When tetragonal MgZn2SSe2 (No. 119) is calculated with DFT (PBEsol), the conduction-band effective mass is 0.15 mₑ. When CuAg3I4 (P-43m) is calculated with DFT (PBEsol), the crystallographic density Dx is 5.890 g/cm^3, the average nearest-neighbor distance ⟨dNN⟩ is 2.663 Å, the a is 6.319 Å, the mean interatomic distance between copper and its 4 nearest neighbouring atoms is 2.586 Å and the mean interatomic distance between silver and its 4 nearest neighbouring atoms is 2.789 Å. When cubic CaCd3O4 (No. 221) is calculated with PET-OMAD-S (machine-learned potential), the arithmetic mean of the Voigt and Reuss shear moduli is 57.33 GPa, the polycrystalline Young's modulus (Hill) is 149.9 GPa, the highest zone-center phonon frequency of the computed cell is 393.2 cm^-1, the E_mix (ref. CdO and CaO, both Fm-3m) is -11.37 meV atom⁻¹, the νH is 0.307 and the polycrystalline longitudinal elastic wave velocity vl is 5.426 km s⁻¹. We ran DFT (PBEsol) on C40 CrSi2 (No. 180) and found that its calculated band-gap energy is 0.34 eV. Experiment gives CrSi2 (P6222) a band gap of 0.35 eV (C40, single crystal).